With optB86b-vdW, we obtain for CaPb2O2Br2 (C2/m) a formation energy per atom of -1.69 eV per atom.
Calculations on Ta5GaGe2 (tantalum gallium germanide) (No. 140) with r2SCAN yield a formation energy per atom of -0.40 eV per atom.
Calculations on ThSe (thorium selenide) (No. 225) with r2SCAN yield a formation energy per atom of -1.72 eV per atom.
Calculations on Be2Sn2AsP3 (C2) with r2SCAN yield a formation energy per atom of -0.28 eV per atom.
With r2SCAN, we obtain for Co2Cu3 (R-3m) a formation energy per atom of 0.10 eV per atom.
Calculations on Ce2Ni3Ga5 (Ibam) with r2SCAN yield a formation energy per atom of -0.61 eV per atom.
Calculations on Ba6Sm2CoAl3O15 (Cc) with r2SCAN yield a formation energy per atom of -3.08 eV per atom.
Calculations on YRu2RhB2 (yttrium ruthenium rhodium boride) (No. 65) with r2SCAN yield a formation energy per atom of -0.62 eV per atom.
With r2SCAN, we obtain for ordered Ba0.5Ca0.5TiO3 (No. 38) a formation energy per atom of -3.41 eV per atom.
With r2SCAN, we obtain for Sr2TaN3 (strontium tantalum nitride) (No. 15) a formation energy per atom of -1.36 eV per atom.
Calculations on intermetallic Fe2Co3Ga (No. 164) with r2SCAN yield a formation energy per atom of -0.25 eV per atom.
Calculations on Lu2Co2O7 (Fd-3m) with r2SCAN yield a formation energy per atom of -2.37 eV per atom.
Calculations on Ag2HgGeS4 (Pc) with HSE06 yield a formation energy per atom of -0.32 eV per atom.
Calculations on NbW5 (Cmmm) with revTPSS yield a formation energy per atom of -0.05 eV per atom.
With r²SCAN+rVV10, we obtain for Ti2V2C3 (C2/m) a formation energy per atom of -0.84 eV per atom.
Calculations on CuAl31O48 (copper aluminum oxide) (No. 146) with r2SCAN yield a formation energy per atom of -3.22 eV per atom.
Calculations on NdTe2Se (No. 63) with optB86b-vdW yield a formation energy per atom of -1.18 eV per atom.
With r2SCAN, we obtain for ZrVN (zirconium vanadium nitride) (No. 129) a formation energy per atom of -1.36 eV per atom.
With r2SCAN, we obtain for Ti2Rh5Al (Pbam) a formation energy per atom of -0.91 eV per atom.
Calculations on ordered CaZr0.25Ti0.75O3 (No. 2) with HSE06 yield a formation energy per atom of -3.30 eV per atom.
Calculations on wurtzite ZnO (P63mc) with r²SCAN+rVV10 yield a formation energy per atom of -1.67 eV per atom. Experiment gives it a formation enthalpy of -348.3 kJ/mol, or -1.805 eV/atom (zincite, 298 K).
With r2SCAN, we obtain for AuScO2 (P63/mmc) a formation energy per atom of -2.41 eV per atom.
With r2SCAN, we obtain for WNiP8 (P-31c) a formation energy per atom of -0.27 eV per atom.
Calculations on intermetallic TbRuGa3 (No. 221) with r2SCAN yield a formation energy per atom of -0.64 eV per atom.